formula  symmetry  case  functional  remark  substitution energy [eV]
rhombohedral Na2TaBiO6  R3  lead substituting for sodium (site 2 of 2), 1 in every 8 substituted  HSE06 hybrid DFT  doubtful: it includes the strain energy of another functional's geometry  1.89